Computed values

Calculations on CuSiF6 (space group R-3, #148) with PET-OMat-S (machine-learned potential) yield a min. optical phonon freq. at Γ (imag. as negative) of -76.48 cm⁻¹. Calculations on UCd (space group P4/mmm) with PBEsol yield a min. optical phonon freq. at Γ (imag. as negative) of 92.19 cm⁻¹.